1. Sc₅RuIn₄ (P4/mmm): DFT (r2SCAN) number of 5p electrons per indium atom in filled states 2.4, centroid of the occupied In 5p PDOS (EF = 0) -2.57 eV
2. Sr2Pt3Zn4Al (P-4m2): DFT (r2SCAN) number of 5d electrons per platinum atom in filled states 9.4, centroid of the occupied Pt 5d PDOS (EF = 0) -3.09 eV, number of 3d electrons per zinc atom in filled states 10, centroid of the occupied Zn 3d PDOS (EF = 0) -7.33 eV, number of 3p electrons per aluminum atom in filled states 2.8, centroid of the occupied Al 3p PDOS (EF = 0) -2.96 eV
3. Zr₈Ti (I4/mmm): DFT (r2SCAN) number of 4d electrons per zirconium atom in filled states 3.1, centroid of the occupied Zr 4d PDOS (EF = 0) -1.40 eV, number of 3d electrons per titanium atom in filled states 2.7, centroid of the occupied Ti 3d PDOS (EF = 0) -1.14 eV
4. Ba₂NiIrIn₄ (Amm2): DFT (r2SCAN) number of 5s electrons per indium atom in filled states 1.3, centroid of the occupied In 5s PDOS (EF = 0) -5.56 eV, number of 5p electrons per indium atom in filled states 2.4, centroid of the occupied In 5p PDOS (EF = 0) -2.61 eV
5. LaCeRu₂Sn₂ (Cm): DFT (r2SCAN) number of 5d electrons per lanthanum atom in filled states 2.2, centroid of the occupied La 5d PDOS (EF = 0) -2.46 eV, number of 4f electrons per lanthanum atom in filled states 0.3, centroid of the occupied La 4f PDOS (EF = 0) -1.62 eV, number of 5d electrons per cerium atom in filled states 2.4, centroid of the occupied Ce 5d PDOS (EF = 0) -2.62 eV
6. Pr₁₀C₄Br₁₅ (P1̄): r²SCAN+rVV10 number of 5d electrons per praseodymium atom in filled states 1.9, centroid of the occupied Pr 5d PDOS (EF = 0) -3.80 eV, number of 2p electrons per carbon atom in filled states 3.1, centroid of the occupied C 2p PDOS (EF = 0) -4.36 eV, number of 4p electrons per bromine atom in filled states 5.3, centroid of the occupied Br 4p PDOS (EF = 0) -5.16 eV
7. ScPTe (Pnma): DFT (r2SCAN) number of 3d electrons per scandium atom in filled states 1.9, centroid of the occupied Sc 3d PDOS (EF = 0) -2.75 eV, number of 3p electrons per phosphorus atom in filled states 3.5, centroid of the occupied P 3p PDOS (EF = 0) -3.89 eV, number of 5s electrons per tellurium atom in filled states 1.7, centroid of the occupied Te 5s PDOS (EF = 0) -11.65 eV
8. BaAg₂SnSe₂S₂ (C2): r²SCAN+rVV10 number of 5p electrons per tin atom in filled states 2.0, number of 4p electrons per selenium atom in filled states 4.8, mean energy of the filled selenium 4p states measured from the valence band edge -3.38 eV, number of 3p electrons per sulfur atom in filled states 4.9, mean energy of the filled sulfur 3p states measured from the valence band edge -3.53 eV
9. Bi₂MgS₄ (R3̄m): r²SCAN+rVV10 number of 6s electrons per bismuth atom in filled states 2.0, mean energy of the filled bismuth 6s states measured from the valence band edge -10.17 eV, number of 6p electrons per bismuth atom in filled states 2.2, number of 3p electrons per sulfur atom in filled states 4.8, mean energy of the filled sulfur 3p states measured from the valence band edge -2.59 eV
10. Ca2RhAu3Ga4 (P-4m2): DFT (r2SCAN) number of 4p electrons per gallium atom in filled states 2.5, centroid of the occupied Ga 4p PDOS (EF = 0) -3.27 eV
11. SrCaRh2Si2 (P4mm): DFT (r2SCAN) number of 4d electrons per rhodium atom in filled states 8.5, centroid of the occupied Rh 4d PDOS (EF = 0) -3.33 eV, number of 3p electrons per silicon atom in filled states 3.1, centroid of the occupied Si 3p PDOS (EF = 0) -3.19 eV
12. SrWF5 (C2/c): r²SCAN+U number of 5d electrons per tungsten atom in filled states 3.8, mean energy of the filled tungsten 5d states measured from the valence band edge -2.62 eV, number of 2p electrons per fluorine atom in filled states 5.7, mean energy of the filled fluorine 2p states measured from the valence band edge -5.16 eV
13. Co₂HfGa (P4/mmm): DFT (r2SCAN) number of 3d electrons per cobalt atom in filled states 7.9, centroid of the occupied Co 3d PDOS (EF = 0) -2.05 eV, number of 5d electrons per hafnium atom in filled states 3.2, centroid of the occupied Hf 5d PDOS (EF = 0) -3.00 eV, number of 4s electrons per gallium atom in filled states 1.1, centroid of the occupied Ga 4s PDOS (EF = 0) -7.40 eV
14. Y₆CuS₅ (C2/m): DFT (r2SCAN) number of 4d electrons per yttrium atom in filled states 2.2, number of 3d electrons per copper atom in filled states 9.6, centroid of the occupied Cu 3d PDOS (EF = 0) -3.48 eV, number of 3p electrons per sulfur atom in filled states 4.7, centroid of the occupied S 3p PDOS (EF = 0) -5.22 eV
15. Ba₃MgRu₂O₉ (P6₃/mmc): DFT (r2SCAN) number of 5p electrons per barium atom in filled states 5.9, mean energy of the filled barium 5p states measured from the valence band edge -11.16 eV, number of 4d electrons per ruthenium atom in filled states 5.6, mean energy of the filled ruthenium 4d states measured from the valence band edge -4.15 eV, number of 2p electrons per oxygen atom in filled states 5.1, mean energy of the filled oxygen 2p states measured from the valence band edge -2.81 eV
16. Sc₃Al (P6₃/mmc): DFT (r2SCAN) number of 3d electrons per scandium atom in filled states 1.9, centroid of the occupied Sc 3d PDOS (EF = 0) -1.16 eV, number of 3p electrons per aluminum atom in filled states 2.8, centroid of the occupied Al 3p PDOS (EF = 0) -1.89 eV
17. LiMn(SO₄)(OH) (lithium manganese hydroxysulfate) (P2₁/c): r²SCAN+U number of 2p electrons per oxygen atom in filled states 5.0, mean energy of the filled oxygen 2p states measured from the valence band edge -4.53 eV
18. Na2BeF4 (P21/c): DFT (r2SCAN) number of 2p electrons per fluorine atom in filled states 5.7, mean energy of the filled fluorine 2p states measured from the valence band edge -1.20 eV
19. AuRhTe₄ (C2/m): r²SCAN+rVV10 number of 5d electrons per gold atom in filled states 9.6, centroid of the occupied Au 5d PDOS (EF = 0) -4.85 eV, number of 4d electrons per rhodium atom in filled states 8.3, centroid of the occupied Rh 4d PDOS (EF = 0) -2.82 eV, number of 5s electrons per tellurium atom in filled states 1.9, centroid of the occupied Te 5s PDOS (EF = 0) -11.68 eV
20. RbInHfF6 (P-31c): DFT (r2SCAN) number of 4p electrons per rubidium atom in filled states 6.0, mean energy of the filled rubidium 4p states measured from the valence band edge -9.43 eV, number of 5s electrons per indium atom in filled states 1.8, mean energy of the filled indium 5s states measured from the valence band edge -1.34 eV, number of 5p electrons per indium atom in filled states 0.4, mean energy of the filled indium 5p states measured from the valence band edge -4.22 eV
21. C₆H₉ClN₂O₆S (P2₁): r²SCAN+rVV10 number of 2p electrons per nitrogen atom in filled states 4.1, mean energy of the filled nitrogen 2p states measured from the valence band edge -5.96 eV, number of 3p electrons per sulfur atom in filled states 1.6, mean energy of the filled sulfur 3p states measured from the valence band edge -6.79 eV, number of 3p electrons per chlorine atom in filled states 1.4, mean energy of the filled chlorine 3p states measured from the valence band edge -7.45 eV
22. Ca₃LaP₃ (P2₁3): DFT (r2SCAN) number of 5d electrons per lanthanum atom in filled states 2.1, number of 4f electrons per lanthanum atom in filled states 0.2, mean energy of the filled lanthanum 4f states measured from the valence band edge -1.08 eV, number of 3p electrons per phosphorus atom in filled states 4.6, mean energy of the filled phosphorus 3p states measured from the valence band edge -1.49 eV
23. Rb3K3SnI8 (R-3m): r²SCAN+rVV10 number of 4p electrons per rubidium atom in filled states 6.0, mean energy of the filled rubidium 4p states measured from the valence band edge -10.27 eV, number of 3p electrons per potassium atom in filled states 6.0, mean energy of the filled potassium 3p states measured from the valence band edge -13.10 eV, number of 5s electrons per tin atom in filled states 2.0, mean energy of the filled tin 5s states measured from the valence band edge -5.06 eV
24. Ti4MoAu3 (P4/mmm): DFT (r2SCAN) number of 3d electrons per titanium atom in filled states 2.9, centroid of the occupied Ti 3d PDOS (EF = 0) -1.72 eV, number of 4d electrons per molybdenum atom in filled states 5.5, centroid of the occupied Mo 4d PDOS (EF = 0) -1.87 eV, number of 5d electrons per gold atom in filled states 9.6, centroid of the occupied Au 5d PDOS (EF = 0) -5.26 eV